Computed values

crystal & space group & system & method & remark & result \\
\hline
ScVB$_{4}$ & #191 & (11-20)-oriented surface, 9.1 Å thick film & PBEsol & - & density of states within about 0.2 eV of the Fermi level 0.308 states/eV per atom \\
Ti6In2N & Fm-3m & (111) surface, 19.1 Å film & r2SCAN & - & density of states within about 0.2 eV of the Fermi level 1.208 states/eV per atom \\
Y2SnC & P63/mmc & (11-20) surface, 5.4 Å film & HSE06 & doubtful & density of states within about 0.2 eV of the Fermi level 0.218 states/eV per atom \\
Zr2ZnN & R-3m & (11-20) surface, 6.5 Å film & r2SCAN & - & density of states within about 0.2 eV of the Fermi level 0.663 states/eV per atom \\
Ir$_{2}$Ni & - & (001) film, parent-cubic {110} orientation, with a thickness of about 12 Å & rev-vdW-DF2 & - & density of states within about 0.2 eV of the Fermi level 1.492 states/eV per atom \\
ScZr4N5 & I4/m & - & PBEsol & - & density of states within about 0.2 eV of the Fermi level 0.277 states/eV per atom; shear modulus (Hill average) 168.2 GPa; Young's modulus (Hill average) 415.2 GPa; elastic constant C11 522.4 GPa; elastic constant C12 136.8 GPa; elastic constant C13 115.9 GPa \\
Y$_{2}$Sb & #139 & (100)-oriented surface, 8.7 Å thick film & HSE06 & - & density of states within about 0.2 eV of the Fermi level 0.960 states/eV per atom \\
Ta$_{3}$VW$_{4}$ & #123 & (110)-oriented surface, 4.5 Å thick film & r2SCAN & doubtful & density of states within about 0.2 eV of the Fermi level 1.133 states/eV per atom \\
Hf$_{2}$TaSi$_{2}$ & #127 & (100)-oriented surface, 6.8 Å thick film & r2SCAN & - & density of states within about 0.2 eV of the Fermi level 0.766 states/eV per atom \\
Ni$_{8}$Sn$_{2}$Sb & #71 & (001)-oriented surface, 16.4 Å thick film & rev-vdW-DF2 & - & density of states within about 0.2 eV of the Fermi level 0.738 states/eV per atom \\
Na2AgAuTe2 & P-6m2 & - & PBEsol & - & density of states within about 0.2 eV of the Fermi level 0.028 states/eV per atom; shear modulus (Hill average) 12.69 GPa; Young's modulus (Hill average) 33.84 GPa; elastic constant C11 98.74 GPa; elastic constant C12 66.38 GPa; elastic constant C13 13.83 GPa \\
W$_{5}$Mo$_{3}$ & #123 & (110)-oriented surface, 8.9 Å thick film & WC & doubtful & density of states within about 0.2 eV of the Fermi level 0.836 states/eV per atom \\
Ag4Sn2Se5 & R-3m & (10-11) surface, 7.2 Å film & SCAN+rVV10 & - & density of states within about 0.2 eV of the Fermi level 0.532 states/eV per atom \\
Ir$_{2}$Sn$_{3}$ & #15 & (010)-oriented surface, 6.0 Å thick film & LDA & - & density of states within about 0.2 eV of the Fermi level 0.436 states/eV per atom \\
CoCu$_{2}$ & #225 & (111)-oriented surface, 6.3 Å thick film & PBEsol & - & density of states within about 0.2 eV of the Fermi level 1.928 states/eV per atom; spin polarisation near the Fermi level -80.42 %; largest spin moment on one atom 1.677 μB \\
CaNi$_{2}$In$_{2}$ & #12 & - & HSE06 & - & density of states within about 0.2 eV of the Fermi level 0.422 states/eV per atom \\